Calculations on HfTi3Mn3Ir in Pmmm with GGA-PBEsol yield an average DOS within approximately ±0.4 eV of the Fermi level of 0.873 states/eV per atom, a DOS spin polarization near EF of -27.17 %, a GH of 87.27 GPa, an E_Hill of 228.7 GPa, a maximum phonon frequency at Γ (simulation cell) of 304.4 cm-1 and a largest atomic spin magnetic moment of 0.533 μB. Calculations on a Hg atom occupying an In lattice site (Hg_In) in blue gold (AuIn2) (1 out of 16) with HSE yield an average DOS within approximately ±0.4 eV of the Fermi level of 0.288 states/eV per atom. With optB88-vdW, we obtain for Sr2IrIn2 in C2/m an average DOS within approximately ±0.4 eV of the Fermi level of 0.659 states/eV per atom. Calculations on Zn substituting for Al (3-fold site) in Ba2Sr3Al5Sn in P-6m2 (1 in 20) with GGA-PBEsol (remark: doubtful) yield an average DOS within approximately ±0.4 eV of the Fermi level of 0.432 states/eV per atom. Calculations on Pt2Pd9Cu in P4/mmm with r²SCAN yield an average DOS within approximately ±0.4 eV of the Fermi level of 1.436 states/eV per atom. With r²SCAN+rVV10+SOC, we obtain for a neutral Al-on-Zn antisite (Al_Zn) in BaZn2Al in R-3m (calculated in a cell of 32 atoms) an average DOS within approximately ±0.4 eV of the Fermi level of 0.584 states/eV per atom. With HSE06+D3(BJ), we obtain for an As atom occupying a Se lattice site (As_Se) (site 3 of 6) in NbWMoSe6 in Cm (1 out of 18) an average DOS within approximately ±0.4 eV of the Fermi level of 0.279 states/eV per atom. With HSE, we obtain for a Hg atom occupying an Al lattice site (Hg_Al) (site 3 of 8) in Ti2TaMoAl8 in Pmm2 (1 out of 16) an average DOS within approximately ±0.4 eV of the Fermi level of 0.376 states/eV per atom. With r²SCAN, we obtain for a neutral Al-on-Zn antisite (Al_Zn) in ZnVAlO4 in Imma (calculated in a cell of 28 atoms) an average DOS within approximately ±0.4 eV of the Fermi level of 0.203 states/eV per atom, a DOS spin polarization near EF of 100 %, a net spin magnetic moment per cell of 9 μB and a largest atomic spin magnetic moment of 1.855 μB. Calculations on an In atom occupying a Sn lattice site (In_Sn) (4-fold site) in Sr2Zn4GaSn3 in P-4m2 (1 out of 12) with GGA-PBEsol yield an average DOS within approximately ±0.4 eV of the Fermi level of 0.267 states/eV per atom. Calculations on hP12-WB2 with PBEsol+SOC yield an average DOS within approximately ±0.4 eV of the Fermi level of 0.275 states/eV per atom. Calculations on a Cd atom occupying a Ga lattice site (Cd_Ga) in Zr2GaC in R-3m (14.3% Cd-doped) with r²SCAN yield an average DOS within approximately ±0.4 eV of the Fermi level of 0.375 states/eV per atom.